With r2SCAN+rVV10, we obtain for the ScIn(101) surface (space group P4/mmm, #123) a surface formation energy of 1.28 J/m².

With DFT-r2SCAN, we obtain for Cu₂ZnSiTe₂S₂ (space group C2, #5) a volumetric mass density of 5.08 g/cm³, an E_compound − E_competing phases of 77 meV per atom and a cohesive energy (E_coh) of 3.43 eV per atom.

Calculations on LiGaPo₂ (space group I-42d, #122) with DFT-r2SCAN yield a total magnetic moment per atom of 0.00 μB/atom.

With HSEsol, we obtain for InGa₁₅Te₈Se₃₂ (space group I-4, #82) a total magnetic moment per atom of 0.00 μB/atom.

Calculations on the Zr₂MnFe₃(10-17) surface (space group R-3m, #166) with DFT-r2SCAN yield a surface formation energy of 2.39 J/m².

With derived from HSE06, and from the study of self-trapping (r2SCAN, with the carrier's self-interaction removed), with any spin-orbit correction, we obtain for KBi₅Nb₄O₁₈ (space group Cm, #8) a computed band gap (including any spin-orbit correction) minus the self-trapped hole level depth of 2.62 eV.

Calculations on GaAlAsP (space group Pmm2, #25) with r2SCAN+rVV10 yield a B_0 of 83 GPa.

With DFT-r2SCAN, we obtain for the orthorhombic perovskite bismuth indate(100) surface (space group Pna2₁, #33) (against: GaAs) an ionisation potential from a semi-local functional of 6.40 eV and a χ (semilocal DFT) of 2.93 eV.

Calculations on NbMn3Pd12 (space group P4/mmm) with DFT-r2SCAN yield a max. atomic moment of 4.22 μB, a magnetic polarization J of 0.00 T, an absolute value of the spin polarization at E_F of 0.00 % and an energy change from FM to the most stable non-FM ordering of -34 meV per magnetic atom.

With the study of a defect (r2SCAN, against HSE06's band edges), we obtain for a chromium atom occupying an indium lattice site in In₂AlP₃ (space group I-4m2, #119) a ΔE_f of the defect at midgap under optimal growth conditions for its formation of 1.42 eV and a defect formation energy at mid-gap on the lowest-energy site under the most favorable growth conditions of 1.42 eV.

Calculations on CeOsPN (space group P4/nmm, #129) with DFT-r2SCAN yield a B_0 of 118 GPa.

Calculations on the Nb₁₀Ge₆C(0001) surface (space group P-31m, #162) with DFT-r2SCAN yield a workfunction of 3.54 eV.

With DFT-r2SCAN, we obtain for Ag₈Al₇NbO₁₆ (space group P-3m1, #164) a B_0 of 147 GPa.

Calculations on langasite-type barium tantalum gallium silicate with DFT-HSE06 yield a computed minimum direct band gap of 5.74 eV.

With r2SCAN+rVV10, we obtain for RbK₃(SeO₃)₂ (space group P-3, #147) a total magnetic moment per atom of 0.00 μB/atom.

With DFT-r2SCAN, we obtain for Mn₃Pd₁₂Ga (space group P4mm, #99) (remark: the magnetic order is undecided) a max. atomic moment of 4.22 μB, a magnetic polarization J of 0.25 T, an absolute value of the spin polarization at E_F of 5 % and an energy change from FM to the most stable non-FM ordering of -30 meV per magnetic atom.